Computed values

At the HSE06 level, Au migration by the interstitial mechanism in HfO2 in Pca21 (path: the lowest for long-range travel along one line, charge +3) (remark: a rival form or path lies close; not checked against measurements) shows a lowest eigenvalue of the saddle-point elastic dipole tensor relative to the orientation-averaged ground state (positive for lattice expansion) of -17.4 eV, an intermediate principal value of the saddle-point elastic dipole tensor relative to the orientation-averaged ground state (positive = expansive) of -0.5 eV and a maximum eigenvalue of the elastic dipole difference P_saddle − ⟨P_gs⟩, with ⟨ ⟩ the average over orientations (positive = expansive) of 19.5 eV. At the r2SCAN level, P42/nmc tetragonal Hf0.5Zr0.5O2, Sc on 6.25% of cation sites, compensating O vacancies on 1.56% of O sites (coherent with the (001) plane of the polar phase at -3% biaxial strain, in its own most stable orientation, one SQS supercell (Hf15Zr15Sc2O63)) (remark: not checked against measurements) shows a mean optical dielectric constant of 4.88. At the rev-vdW-DF2 level, atomic Mo adsorbed on Mo(110) shows a net QTAIM charge on the adsorbate of -0.10 e, a change in work function due to adsorption of one adsorbate per 1.12 nm² of -0.34 eV and a highest-frequency harmonic mode of the adsorbate of 233 cm^-1. At the HSE06 level, interstitial hydrogen near the interface between amorphous Al2O3 and the underlying amorphous InGaZnO4 (distance to interface 2 = 6.5 Å, in a-InGaZnO4, CN(O) = 1 at q = +1, CN(Zn) = 2 at q = -1) (remark: one site in one model; one charge is only metastable; the glass itself may hold the carrier; this method missed its lab check; includes rebonding) shows a mass-weighted displacement ΔQ between charge states +1 and -1 of 19.9 amu^½ Å. According to ωB97M-V//r2SCAN+rVV10, acetylacetone (enol) adsorbed on Si(100)-(2×1), with one OH and one H on each dimer, and every OH on the same side of the row (coverage 0.85 per nm², reacted: 1 of its O on 1 Si, 1 of its C on 1 Si, inserted into a surface bond, and in the surface 1 Si-Si bond opened) (remark: not checked against measurements; other products may be lower) has an E_ads for reactive adsorption from the gas phase (negative if exothermic) of -1.53 eV. At the r2SCAN level, Al on Zr's site next to interstitial H in HfZrO4 in Pc (polar orthorhombic phase, Hf and Zr in alternate (001) planes, charge -2, C1 symmetry, local vibrational mode: the 2nd highest of 3) shows a H→D isotope shift of the defect's harmonic vibrational frequency of -301.6 cm^-1 and a ν(H)/ν(D) (harmonic, H → D at the defect) of 1.350. According to a collision-limit estimate on ωB97M(2)//PBE0-D3(BJ) with Lindemann falloff, the gas-phase reaction MoO2Br2 → MoO2Br + Br (remark: not checked against measurements) has a lg(k_upper / s⁻¹) at 300 °C, 100 Pa of N2 of -16.5. At the ωB97M-V//ωB97X-D3(BJ) level, the gas-phase dissociation InH3(NHMe2)⁻ (in loosely held pieces) → InH2(NHMe2) + H⁻ (remark: not checked against measurements; the ion is at best metastable; a dipole-bound anion wouldn't show in this basis) shows a 0 K dissociation energy of 2.34 eV. At the harmonic transition-state theory on r2SCAN+rVV10//rev-vdW-DF2 level, conversion of surface-bound cyclo[C(C(C)(CH3))CHCHC(CH3)CHCH] to cyclo[C(C(C)(CH3))CHCHC(CH2)CHCH] by O adatoms, with OH* as co-product, on Ru(0001) (remark: the same calculation in rev-vdW-DF2 missed its lab check on barriers) shows a log10 of the forward reaction rate per site in s⁻¹ at unit coverages and 200 °C of -4.1, a log10 of the forward reaction rate per site in s⁻¹ at unit coverages and 300 °C of -1.1, a log10 of the forward reaction rate per site in s⁻¹ at unit coverages and 400 °C of 1.0 and a log10 k_b (s⁻¹ per site, unit coverages) at 300 °C of 2.1. At the optB88-vdW//r2SCAN+rVV10 level, the reaction O-H* + Ru(EtCp)2 → O-Ru(EtCp)* + EtCpH (Ru(EtCp)2 = bis(ethylcyclopentadienyl)ruthenium) at a full inhibitor layer of methanesulfonic acid (bound by MeSO3H + OH* → CH3SO3* + H2O; 0.7 per nm²) on methylated amorphous SiO2 (a model of SiOCH), with 2.8 Si-CH3 and 1.4 OH per nm² (1.45 nm² cell) (remark: not checked against measurements; one patch of a glass that a learned potential made; the slab may have a lower form) shows an energy of the transition state with respect to the separated reactants of 1.37 eV, a barrier height measured from the adsorbed state of 2.24 eV, a shift of the transition-state energy by the inhibitor, inhibited less uninhibited surface, each at its best site of 0.56 eV, a reaction energy before product desorption, relative to the separated reactants of 0.56 eV and an overall energy change of reaction from isolated reactants to isolated products of 1.99 eV. According to ωB97M-V//r2SCAN+rVV10, the reaction OH* + AcOH → OAc* + H2O (AcOH = acetic acid) on amorphous Ta2O5 with 4.7 OH per nm² (1.27 nm² cell) (remark: not checked against measurements; one patch of a glass that a learned potential made; the slab has a lower form) has a reaction energy before product desorption, relative to the separated reactants of -1.21 eV, an overall energy change of reaction from isolated reactants to isolated products of 0.00 eV, a reaction energy from the separated reactants to the separated products, with the surface annealed of -0.33 eV and a byproduct desorption energy, E_des of 1.21 eV. According to ωB97M-V//ωB97X-D3(BJ), gaseous SiF2Br2 (name: dibromodifluorosilane) has a proportion of Br 4p character in the extra electron's orbital in the optimised anion structure of 41 %, a proportion of Si 3s character in the extra electron's orbital in the optimised anion structure of 30 %, a proportion of Si 3p character in the extra electron's orbital in the optimised anion structure of 18 %, a proportion of F 2p character in the extra electron's orbital in the optimised anion structure of 4 %, a proportion of the added electron's orbital lying outside the occupied shells of the free atoms at the optimized anion geometry of 5 % and a r_rms of the extra electron's orbital in the relaxed anion of 2.3 angstrom.